DFT results

Calculations on monoclinic Be3MgTe6Zn2 (C2, No. 5) with r2SCAN+rVV10 yield a net moment of 0.00 μB per atom.
With r2SCAN+rVV10, we obtain for monoclinic Cl29Rb5Ti24 (C2/m, No. 12) a volume of 21.8 Å³ per atom.
With r2SCAN, we obtain for the (010) surface of Li3Ta8Ir8Al3Sn5 (Pmm2) (remark: may be polar) a surface energy of 2.18 J/m².
Calculations on a (22-1) slab of monoclinic F16HgMoO16P8Tl6 (C2/m, No. 12) with r2SCAN+rVV10 (remark: perhaps lowered by a distortion) yield a surface energy of 0.22 J/m².
With r2SCAN+rVV10, we obtain for tetragonal KSb4Ta30W4 (P4/mmm, No. 123) a net moment of 0.00 μB per atom.
Calculations on the (20-1) surface of Cu2Al2SeS3 (C2) with r2SCAN yield a surface energy of 0.58 J/m².
Calculations on tetragonal ordered Mg0.8Hg0.2S (I-4, No. 82) with r2SCAN yield a bulk modulus of 59 GPa.
With r2SCAN, we obtain for orthorhombic HfN4Sc3 (Cmmm, No. 65) a volume of 11.4 Å³ per atom.
Calculations on orthorhombic CuIr2O6 (Cmmm, No. 65) with r2SCAN yield a density of 9.67 g/cm³, an energy above competing phases of 30 meV/atom, a cohesive energy of 4.72 eV/atom and a states at Fermi level of 0.37 per eV per atom.
Calculations on MgNb4C2 (P63/mmc) with r2SCAN yield a net moment of 0.00 μB per atom.
Calculations on a (110) slab of tetragonal CdIn2P4Si (I-42m, No. 121) with r2SCAN+rVV10 yield a surface energy of 0.90 J/m².
Calculations on a (30-32) slab of hexagonal Ni2Si3Zr3 (P-62m, No. 189) (treated as non-magnetic) with r2SCAN yield a surface energy of 1.78 J/m².